formula & symmetry & system & experimental value & theory & remark & result \\
\hline
rocksalt YS & - & +1% uniaxial strain along [110] & unstrained YS (cubic, Fm-3m): density = 4.92 g/cm³ & PBEsol & - & density ρ 4.925 g cm⁻³; mean NN distance 2.729 Å; smallest first-neighbour distance of sulfur 2.729 Å; longest S bond length in the first coordination shell 2.734 Å; mean strain normal to the load axis -0.384 % \\
Sr$_{2}$SeO & P4/mmm, tetragonal & - & - & PET-OMAD-S (machine-learned potential) & doubtful: the cell and its end members may not have kept one structure & alloy formation enthalpy from the Fm$\bar{3}$m parent compounds SrO and SrSe 358.5 meV/atom \\
zincblende SiC & - & +2% uniaxial strain along [001], other dimensions held & unstrained SiC (zincblende, F-43m): electron mass = 0.31 m_e & GFN1-xTB (tight binding) & - & m$_{e}$* 0.44 m_e \\
rocksalt PbSe & - & - & zone-centre TO phonon = 44 cm⁻¹ (300 K) & PBEsol & without LO-TO splitting & ω$_{max}$(Γ) 51 cm^-1 \\
CaAl$_{2}$Ge$_{2}$ & P$\bar{3}$m1, trigonal & - & - & revPBE+D3(BJ) & - & formation energy -0.40 eV atom⁻¹ \\
ordered Hf$_{0.5}$Ti$_{0.5}$O$_{2}$ & I4$_{1}$/amd, tetragonal & - & - & HSE06 & - & computed min. direct gap 5.259 eV \\
YScInN$_{3}$ & I4mm, tetragonal & - & - & PW91 & - & m$_{e}$* 0.29 m_e \\
B32 LiGa & - & -3% biaxial strain in the (001) plane, other dimensions held & - & vdW-DF2 & - & avg. Fermi velocity v$_{F}$ 7.819 10⁵ m/s; strain energy per atom 6.084 meV/atom; mean biaxial stress (tension positive) -2.211 GPa \\